Calculated properties

r2SCAN+SOC run on NbMoRuC (niobium molybdenum ruthenium carbide) [P-6m2] (remark: doubtful: it includes the strain energy of another functional's geometry) finished: energy of formation = -0.20 eV per atom
r2SCAN run on ordered KMgSb0.5P0.5 [Imma] (remark: doubtful: it includes the strain energy of another functional's geometry) finished: energy of formation = -0.75 eV per atom
PET-OMAD-S (machine-learned potential) run on ordered CdTe0.75S0.25 [Cm] finished: energy of formation = -0.41 eV per atom
r2SCAN+SOC run on TiNbC (titanium niobium carbide) [R3m] (remark: doubtful: it includes the strain energy of another functional's geometry) finished: energy of formation = -0.66 eV per atom
SevenNet-l3i5 (machine-learned potential) run on NaTaP2 (sodium tantalum phosphide) [R-3m] finished: energy of formation = -0.56 eV per atom
rev-vdW-DF2 run on intermetallic TaRuRhAl [P4mm] finished: energy of formation = -0.65 eV per atom
PBEsol run on intermetallic TiWAl6 [Cmmm] finished: energy of formation = -0.30 eV per atom
r2SCAN run on Li4IBr3 [Pm-3m] (remark: doubtful: it includes the strain energy of another functional's geometry) finished: energy of formation = -1.72 eV per atom
PBEsol run on HfMoSi (hafnium molybdenum silicide) [P3m1] finished: energy of formation = -0.12 eV per atom
WC run on Pb2SnSe2Te [I4/mmm] (remark: doubtful: it includes the strain energy of another functional's geometry) finished: energy of formation = -0.43 eV per atom
PET-OMat-S (machine-learned potential) run on intermetallic TiTaAl2 [Pmmm] finished: energy of formation = -0.32 eV per atom
PET-OMat-S (machine-learned potential) run on AlWC2 (aluminum tungsten carbide) [P-6m2] finished: energy of formation = 0.24 eV per atom